According to DFT-r2SCAN, tetragonal LaCo2B2C (space group I4/mmm) has a magnetic moment of 0.0 μB/atom.